Crystal  Space group  Case  Method  Result
ZnCa2O2Br2  C2/m, no. 12  -  DFT-PBEsol  lowest optical phonon at the zone centre (negative if imaginary) 61.96 cm⁻¹; mean electronic relative permittivity 4.098; long-wavelength refractive index (mean over directions) 2.024
Hf2Ge  I4/mcm, no. 140  (001)-plane biaxial strain: -3%, cell clamped out of plane  DFT-HSE06  lowest optical phonon at the zone centre (negative if imaginary) 96.51 cm⁻¹
Au2KPSe4  I222, no. 23  under 6 GPa  DFT-r2SCAN  lowest optical phonon at the zone centre (negative if imaginary) -33.02 cm⁻¹
SnVS2Se2  P-3m1, no. 164  (0001) plane strained biaxially by +1%  rVV10  lowest optical phonon at the zone centre (negative if imaginary) 28.89 cm⁻¹
CdNaCs2F6  Fm-3m, no. 225  (001) plane strained biaxially by +3.6%  DFT-r2SCAN  lowest optical phonon at the zone centre (negative if imaginary) 63.12 cm⁻¹
CaAl2O4  P21/m  -0.8% biaxial strain in the (001) plane  SevenNet-0 (machine-learned potential)  lowest optical phonon at the zone centre (negative if imaginary) 131.7 cm⁻¹
Sn2RbCsO3  R-3m, no. 166  (10-10) plane strained biaxially by -0.8%  DFT-HSE06  lowest optical phonon at the zone centre (negative if imaginary) 46.04 cm⁻¹
FrKI2  R-3m  -  DFT-HSE06  lowest optical phonon at the zone centre (negative if imaginary) 42.51 cm⁻¹
LaMg3Ca2  P4/mmm, no. 123  -  SevenNet-0 (machine-learned potential)  lowest optical phonon at the zone centre (negative if imaginary) 62.02 cm⁻¹
In4P3Sb  Amm2  +1.5% biaxial strain in the (100) plane, other dimensions held  PET-MAD-S 1.6 (machine-learned potential)  lowest optical phonon at the zone centre (negative if imaginary) 41.87 cm⁻¹
Al3GaP2As2  Pmm2, no. 25  under 1.5 GPa  DFT-PBEsol  lowest optical phonon at the zone centre (negative if imaginary) 74.92 cm⁻¹; mean lattice thermal conductivity at 300 K 32.04 W/(m K); mean lattice thermal conductivity at 300 K with a single isotope of each element 32.34 W/(m K)
Ru3HfB  Pm-3m, no. 221  -  DFT-PBEsol  lowest optical phonon at the zone centre (negative if imaginary) 133.5 cm⁻¹